HSE06 on r2SCAN geometries predicts that an O atom (bonded to 2 In and 1 Zn at 1.94 to 2.09 Å) in amorphous indium gallium zinc oxide with an atomic ratio of In:Ga:Zn = 2:1:1 (sample 5, generated by quenching, no defect introduced) (remark: such values missed their lab check; a learned potential made the glass) has a quadrupole coupling C_Q of ¹⁷O of 4.70 MHz.
LAK on r2SCAN geometries gives an O atom (bonded to 2 In and 1 Ga; 3.85 Å from the defect) at interstitial H (charge -1; as a hydroxyl; nearest metals Ga at 2.2 Å, Zn at 2.4 Å, Ga at 2.4 Å, In at 2.9 Å and Ga at 3.0 Å) in InGaZnO4 in the amorphous state (remark: such values missed their lab check; a learned potential made the glass; metals trap two of the electrons, and in HSE06 such forms are almost never as stable as charge +1; includes a lasting rearrangement of the glass) a quadrupole coupling C_Q of ¹⁷O of 5.03 MHz.
DFT-r2SCAN predicts that an O atom (bonded to 1 In and 3 Zn; to 2 In and 3 Zn without the defect; 3.56 Å from the defect) at interstitial H (charge -1; as a hydroxyl; nearest metals In at 2.3 Å, Zn at 2.4 Å, Zn at 2.6 Å, In at 2.7 Å and Zn at 2.7 Å) in amorphous indium-zinc oxide (1:3 In:Zn) (remark: such values missed their lab check; a learned potential made the glass; it may ionize in a larger cell; metals trap two of the electrons, and in HSE06 such forms are almost never as stable as charge +1) has a quadrupole coupling C_Q of ¹⁷O of 0.99 MHz and a field-gradient asymmetry η of 0.45.
r2SCAN with semicore states predicts that an O atom (bonded to 2 In and 1 Zn at 1.91 to 2.11 Å) in amorphous indium gallium zinc oxide with an atomic ratio of In:Ga:Zn = 3:1:1 (sample 1, generated by quenching, no defect introduced) (remark: such values missed their lab check; a learned potential made the glass) has a quadrupole coupling C_Q of ¹⁷O of 4.99 MHz.
LAK on r2SCAN geometries predicts that an O atom (bonded to 3 In; 3.05 Å from the defect) at interstitial H (charge -1; as a hydroxyl; nearest metals Zn at 2.4 Å, Zn at 2.4 Å, Zn at 2.6 Å, In at 2.6 Å and In at 2.7 Å) in amorphous In-Ga-Zn oxide (In:Ga:Zn = 3:1:2) (remark: such values missed their lab check; a learned potential made the glass; it may ionize in a larger cell; metals trap two of the electrons, and in HSE06 such forms are almost never as stable as charge +1) has a quadrupole coupling C_Q of ¹⁷O of 5.57 MHz.
LAK on r2SCAN geometries predicts that an O atom (bonded to 3 Ga at 1.83 to 1.94 Å) in amorphous indium-gallium oxide (1:1 In:Ga) (sample 2, generated by quenching, no defect introduced) (remark: such values missed their lab check; a learned potential made the glass) has a quadrupole coupling C_Q of ¹⁷O of 5.15 MHz.
LAK on r2SCAN geometries gives an O atom (bonded to 1 In, 2 Ga and 1 Zn; 3.55 Å from the defect) at an O vacancy (charge +2; the missing O was bonded to 2 In and 2 Zn; nearest metals In at 2.0 Å, Zn at 2.4 Å, In at 2.7 Å, Zn at 2.8 Å and In at 3.4 Å) in amorphous indium gallium zinc oxide with an atomic ratio of In:Ga:Zn = 4:1:1 (remark: such values missed their lab check; a learned potential made the glass; includes a lasting rearrangement of the glass) a quadrupole coupling C_Q of ¹⁷O of 4.41 MHz.
LAK on r2SCAN geometries predicts that an O atom (bonded to 2 In, 1 Ga and 1 Zn; 3.18 Å from the defect) at interstitial H (charge -1; as H on metal; nearest metals In at 1.8 Å, In at 2.0 Å, Ga at 3.2 Å, In at 3.3 Å and Zn at 3.5 Å) in amorphous indium gallium zinc oxide with an atomic ratio of In:Ga:Zn = 10:1:1 (remark: such values missed their lab check; a learned potential made the glass; usually not the lowest form at this charge) has a quadrupole coupling C_Q of ¹⁷O of 2.91 MHz.